Calculated properties

SrPtSi₂Ge (I4mm)
functional: HSE06
atomic volume: 19.1 Å3/atom

LaYOs₄ (F4̄3m), 1/1 SL
functional: PBEsol
atomic volume: 18.2 Å3/atom